Simulation summary

crystal & symmetry & functional & result & experimental value \\
\hline
ScCrTcRu & F$\bar{4}$3m, #216 & r2SCAN meta-GGA & magnetic moment per atom 0.00 μ_B/atom & - \\
BaGeCl$_6$ & P6$_3$/m, #176 & HSE06 hybrid DFT & computed min. direct gap 3.40 eV & - \\
ZrPd$_3$ & Pm$\bar{3}$m, #221 & the RPA on formation and cohesion (on PBEsol's orbitals) & E$_{coh}$ (RPA) 5.00 eV/atom & - \\
LiGaH$_4$ & Imma, #74 & r2SCAN meta-GGA & E$_f$ -0.13 eV/atom & - \\
EuB2 & P6/mmm & r2SCAN meta-GGA & maximum atomic magnetic moment μ$_{max}$ 6.64 μB; magnetization 2.13 T; unsigned degree of spin polarisation at E$_F$ 62 %; ferromagnetic stabilization energy relative to the lowest competing magnetic order 21.2 meV per magnetic atom & - \\
GdNiIr4 & Pmmm & r2SCAN meta-GGA & maximum atomic magnetic moment μ$_{max}$ 7.04 μB; magnetization 0.80 T; unsigned degree of spin polarisation at E$_F$ 1 %; ferromagnetic stabilization energy relative to the lowest competing magnetic order 2 meV per magnetic atom & - \\
alpha-MoB & - & DFT (PBE) & density ρ 8.53 g/cc; energy relative to the most stable decomposition products -101 meV/atom; cohesion energy 6.79 eV/atom; DOS(E$_F$) 0.33 per eV per atom & density = 8.77 g/cm³ (α, tetragonal) \\
Cs$_2$FeSnF$_6$ & Immm, #71 & r²SCAN+U & magnetic moment per atom 0.00 μ_B/atom & - \\